Calculated properties

1. SnGe (P-3m1, No. 164), Ge-site Sb (SbGe), sublattice concentration 1/18: DFT-PBE DOS near E_F (about ±0.4 eV) 0.225 states/eV per atom
2. Mn2ZnAl (P4/mmm, No. 123), (110) surface plane, film thickness 5.7 Å: DFT-PBEsol surface energy 2.1 J m-2
3. ZrTiSi4 (Amm2, No. 38), (010) surface plane, film thickness 3.6 Å: DFT-PBEsol (remark: doubtful: it includes the strain energy of another functional's geometry) surface energy 2.3 J m-2
4. Nb3V3Ga2 (R32): DFT-PBEsol (remark: doubtful) magnetic moment 0.1 μ_B/atom
5. HfO2 (P42/nmc, No. 137), (100) surface plane, film thickness 8.9 Å: PBE0@PBE ionisation energy 6.7 eV
6. Heusler TiAlRu2, neutral vacancy on the Ti sublattice (VTi), 32-atom supercell, referenced to the pure elements: PET-MAD-S 1.6 (machine-learned potential) formation energy 5.7 eV
7. Sc4AlN5 (C2/m, No. 12): PET-OMAD-S (machine-learned potential) compression modulus 209 GPa
8. willemite-II Si3N4, neutral vacancy on the Si sublattice (VSi), supercell of 28 atoms: HSEsol computed largest spacing between adjacent energy levels near the Fermi level 3.146 eV, computed occupied-unoccupied gap 1.276 eV, net magnetic moment of the simulation cell (spin only) 4 μ_B, largest local magnetic moment (spin contribution) 0.517 μ_B [expt.: undoped Si3N4 (amorphous): band gap = 5.0 eV (stoichiometric)]
9. TaNbN2 (P-6m2, No. 187): r2SCAN+SOC DOS near E_F (about ±0.4 eV) 0.068 states/eV per atom
10. Ca2Au2Pb (P4/mbm), (100) surface, 3.9 Å film: DFT-PBE work function Φ 3.1 eV
11. TiNbO4 (P21/c, No. 14), (001) surface plane, film thickness 7.6 Å: MACE-MPA-0 (machine-learned potential) surface energy 0.8 J m-2
12. NaFeAs (P4/nmm, No. 129), neutral vacancy on the Fe sublattice (VFe), supercell of 24 atoms: DFT-PBEsol (remark: doubtful) avg. 1NN radial relaxation around the defect (+ outward, − inward) -0.091 Å, max. displacement of host atoms 0.131 Å
13. TiGeSi, (001)-oriented film, thickness t ≈ 9 Å (ordered-cell indices): vdW-DF-cx work function Φ 3.7 eV
14. HfZr3C4 (Cmmm, No. 65), Hf-site Y (YHf), doped at 1 in 4, biaxially strained by -2.4% in the (110) plane: DFT-PBEsol unit-cell edge length a 6.423 Å, b-axis length 6.724 Å, cell length c 4.542 Å, mean distance between the dopant and its 6 nearest neighbours 2.376 Å, ΔV/V (per-atom volumes) 0.746 %
15. MgCd3HgTe5 (Imm2, No. 44): DFT-PBE unit-cell edge length a 4.682 Å, b-axis length 4.682 Å, cell length c 32.84 Å
16. Sb4S3Te3 (P-1), neutral Te vacancy (3-fold site), 30-atom cell, from the pure elements: MACE-MPA-0 (machine-learned potential) formation energy 1.1 eV